MACE-MPA-0 (machine-learned potential) run on Ge3NbSi3Ta2 (space group C2) finished: lowest optical phonon at the zone centre (negative if imaginary) = 111.3 cm⁻¹
MACE-MPA-0 (machine-learned potential) run on N2OTi2 (space group Cmc2_1) finished: lowest optical phonon at the zone centre (negative if imaginary) = 79.56 cm⁻¹
PET-OMAD-S (machine-learned potential) run on B2ScTa (space group Pmn2_1) finished: lowest optical phonon at the zone centre (negative if imaginary) = 145.0 cm⁻¹
r2SCAN meta-GGA run on AlCu2Ni (space group F-43m) finished: lowest optical phonon at the zone centre (negative if imaginary) = 177.4 cm⁻¹
SevenNet-0 (machine-learned potential) run on Mg2N4SiSn (space group I-4) finished: lowest optical phonon at the zone centre (negative if imaginary) = 218.2 cm⁻¹
MACE-MPA-0 (machine-learned potential) run on LaY3P4 (space group I4/mmm) finished: lowest optical phonon at the zone centre (negative if imaginary) = 97.98 cm⁻¹
DFT (PBEsol) run on AuCoGe2Ti2 (space group Pmn2_1) finished: lowest optical phonon at the zone centre (negative if imaginary) = 64.12 cm⁻¹
PET-MAD-S 1.6+D3(BJ) (machine-learned potential) run on GaInSe2 (space group P6_3mc) finished: lowest optical phonon at the zone centre (negative if imaginary) = 18.13 cm⁻¹
PET-OMat-S+D3(BJ) (machine-learned potential) run on Zn5S2Te3 (space group R3m) finished: lowest optical phonon at the zone centre (negative if imaginary) = 28.98 cm⁻¹
EAM (force field) run on CoMo2 (space group I4/mcm) finished: lowest optical phonon at the zone centre (negative if imaginary) = 148.5 cm⁻¹
PET-OMat-S (machine-learned potential) run on Ti5MoN6 (space group C2/m) finished: lowest optical phonon at the zone centre (negative if imaginary) = -123.8 cm⁻¹
PET-OMAD-S (machine-learned potential) run on AgAl3Cu2 (space group P2/m) finished: lowest optical phonon at the zone centre (negative if imaginary) = 92.40 cm⁻¹
PET-MAD-S 1.6 (machine-learned potential) run on AlAs2CuLi2 (space group R3m) finished: lowest optical phonon at the zone centre (negative if imaginary) = 76.27 cm⁻¹
DFT (PBE) run on Al3FeNi3Zn (space group P4mm) finished: lowest optical phonon at the zone centre (negative if imaginary) = 114.1 cm⁻¹
DFT (PBEsol) run on PbCdSeTe (space group R3m) finished: lowest optical phonon at the zone centre (negative if imaginary) = 60.50 cm⁻¹
DFT (PBE) run on MgZnF4 (space group P-421m) finished: lowest optical phonon at the zone centre (negative if imaginary) = 84.64 cm⁻¹
SevenNet-0 (machine-learned potential) run on YScN2 (space group C2/m) finished: lowest optical phonon at the zone centre (negative if imaginary) = 143.3 cm⁻¹
PET-OMAD-S (machine-learned potential) run on HfN2Zr (space group P-6m2) finished: lowest optical phonon at the zone centre (negative if imaginary) = 151.5 cm⁻¹
MACE-MPA-0 (machine-learned potential) run on W2TiVO8 (space group Cmmm) (remark: doubtful: it relaxed to a cell whose proportions differ from the given one's by over 8%) finished: lowest optical phonon at the zone centre (negative if imaginary) = -300.9 cm⁻¹
SevenNet-0 (machine-learned potential) run on In2PSb (space group R3m) finished: lowest optical phonon at the zone centre (negative if imaginary) = 42.72 cm⁻¹
DFT (PBEsol) run on BC2P (space group P222_1) finished: lowest optical phonon at the zone centre (negative if imaginary) = 373.7 cm⁻¹
DFT (PBE) run on CLaLi3Se (space group P3m1) finished: lowest optical phonon at the zone centre (negative if imaginary) = 85.61 cm⁻¹
DFT (PBE) run on Ba4Sr (space group I4/m) finished: lowest optical phonon at the zone centre (negative if imaginary) = 62.01 cm⁻¹
PET-OMAD-S (machine-learned potential) run on Cu6Pt (space group C2/m) finished: lowest optical phonon at the zone centre (negative if imaginary) = 76.71 cm⁻¹
PET-OMAD-S (machine-learned potential) run on Al2As2GaN (space group Imm2) finished: lowest optical phonon at the zone centre (negative if imaginary) = 90.58 cm⁻¹
EAM (force field) run on CoNi4 (space group C2/m) finished: lowest optical phonon at the zone centre (negative if imaginary) = 156.7 cm⁻¹
DFT (PBEsol) run on Nb2WMo (space group Cmmm) finished: lowest optical phonon at the zone centre (negative if imaginary) = 94.25 cm⁻¹
MACE-MPA-0 (machine-learned potential) run on Si2SrZn2 (space group Imm2) finished: lowest optical phonon at the zone centre (negative if imaginary) = 68.84 cm⁻¹
MACE-MPA-0 (machine-learned potential) run on PdPtSi2Ti2 (space group Pmn2_1) finished: lowest optical phonon at the zone centre (negative if imaginary) = 84.49 cm⁻¹
PET-OMat-S (machine-learned potential) run on Ti2SiGe (space group C2/m) finished: lowest optical phonon at the zone centre (negative if imaginary) = 102.2 cm⁻¹
DFT (PBEsol) run on CGe3 (space group P3m1) finished: lowest optical phonon at the zone centre (negative if imaginary) = 48.22 cm⁻¹
DFT (PBEsol) run on HfZrZn (space group I4mm) finished: lowest optical phonon at the zone centre (negative if imaginary) = 134.7 cm⁻¹